DFT results

According to r²SCAN+rVV10, an Ag (111)/litharge-type SnO (001) stack (remark: this method failed a lab check: a work of adhesion's change between two substrates) has a work of separation of 0.820 J/m², an adhesion energy Wad (capped at twice the metal's surface energy) of 0.822 J/m² and a Young–Dupré contact angle of 110 °. At the r²SCAN+rVV10 level, F-43m BAs(110) on P42/mnm SnO2(110) shows a work of separation of 1.31 J/m², a shortest distance across the interface of 1.39 angstrom and an interface dipole potential of -0.925 eV. At the r²SCAN+rVV10 level, Fm-3m Na2Se(111) on P63mc CdS(0001)A shows a work of separation of 0.708 J/m², a shortest distance across the interface of 2.77 angstrom and an interface dipole potential of -1.95 eV. At the r²SCAN+rVV10 level, cubic HfRu (110) covered by orthorhombic CaAg (010), fit 3 shows a work of separation of 2.31 J/m², a shortest distance across the interface of 2.73 angstrom and a contact potential difference (CPD) of -1.63 eV. At the r²SCAN+rVV10 level, cubic TiC (100) covered by tetragonal Nb5Si3 (100) shows a work of separation of 2.87 J/m², a shortest distance across the interface of 2.18 angstrom and a contact potential difference (CPD) of -0.819 eV. At the r²SCAN+rVV10 level, fcc Cu (110) covered by cubic Mo3Si (110), fit 3 shows a work of separation of 4.13 J/m², a shortest distance across the interface of 2.55 angstrom and a contact potential difference (CPD) of -0.583 eV. At the r²SCAN+rVV10 level, tetragonal GeO2 (110) covered by cubic InP (110) shows a work of separation of 0.663 J/m², a shortest distance across the interface of 1.71 angstrom and an interface dipole potential of -1.49 eV. At the r²SCAN+rVV10 level, fcc Al (110) covered by bcc Ta (110) shows a work of separation of 3.84 J/m², a shortest distance across the interface of 2.70 angstrom and a contact potential difference (CPD) of 0.806 eV. According to r²SCAN+rVV10, hexagonal AlN (10-10) covered by hexagonal Ba4Ta2O9 (10-12), fit 3 has a work of separation of 1.32 J/m², a shortest distance across the interface of 1.77 angstrom and an interface dipole potential of -2.16 eV. At the r²SCAN+rVV10 level, I41/amd Sn(100) on Fm-3m Ir(110), fit 3 shows a work of separation of 3.89 J/m², a shortest distance across the interface of 2.61 angstrom and a contact potential difference (CPD) of -1.03 eV. According to r²SCAN+rVV10, cubic MgPd (110) covered by L10 NbIr (100) has a work of separation of 3.41 J/m², a shortest distance across the interface of 2.62 angstrom and a contact potential difference (CPD) of 0.469 eV. According to r²SCAN+rVV10, tetragonal Hf5Te4 (110) covered by fcc Cu (100) has a work of separation of 1.80 J/m², a shortest distance across the interface of 2.64 angstrom and a contact potential difference (CPD) of 1.09 eV. According to r²SCAN+rVV10, Fmmm Cs2P3(111) on Pnma YF3(010) has a work of separation of 0.259 J/m², a shortest distance across the interface of 3.00 angstrom and an interface dipole potential of -0.637 eV. At the r²SCAN+rVV10 level, R-3m KDyS2(0001) on F-43m GaAs(111)A, fit 3 shows a work of separation of 0.335 J/m², a shortest distance across the interface of 3.30 angstrom and an interface dipole potential of -1.68 eV. According to r²SCAN+rVV10, orthorhombic PtSi (101) covered by hexagonal LaCu2 (10-11) has a work of separation of 2.88 J/m², a shortest distance across the interface of 2.34 angstrom and a contact potential difference (CPD) of -1.78 eV. At the r²SCAN+rVV10 level, cubic Si (111) covered by fcc Al (111) (remark: this method failed a lab check: work of separation) shows a work of separation of 2.12 J/m². At the r²SCAN+rVV10 level, cubic Si (110) covered by rhombohedral BaTiO3 (11-20) shows a work of separation of 1.86 J/m², a shortest distance across the interface of 1.70 angstrom and an interface dipole potential of -1.39 eV. At the r²SCAN+rVV10 level, cubic KTaO3 (100) covered by cubic BaSnO3 (100) shows a work of separation of 1.17 J/m², a shortest distance across the interface of 2.11 angstrom and an interface dipole potential of 2.43 eV. At the r²SCAN+rVV10 level, cubic CaO (100) covered by monoclinic CuAl (11-2) (remark: this method failed a lab check: work of separation) shows a work of separation of 1.11 J/m². At the r²SCAN+rVV10 level, cubic CsHgF3 (100) covered by fcc Ag (100) (remark: this method failed a lab check: work of separation) shows a work of separation of 1.18 J/m². At the r²SCAN+rVV10 level, zinc-blende BeTe (110) covered by orthorhombic GeS (100) shows a work of separation of 0.247 J/m², a shortest distance across the interface of 3.45 angstrom and an interface dipole potential of 0.160 eV. At the r²SCAN+rVV10 level, rhombohedral Al2O3 (0001) covered by hexagonal GaS (0001) shows a work of separation of 0.377 J/m², a shortest distance across the interface of 2.78 angstrom and an interface dipole potential of -0.513 eV. At the r²SCAN+rVV10 level, rhombohedral InGaZnO4 (11-20) covered by cubic ThN (111) (remark: this method failed a lab check: work of separation) shows a work of separation of 3.87 J/m². At the r²SCAN+rVV10 level, P-3m1 SrMg2As2(0001) on Fm-3m Cs2PbCl6(111) shows a work of separation of 1.12 J/m², a shortest distance across the interface of 2.31 angstrom and an interface dipole potential of -2.70 eV.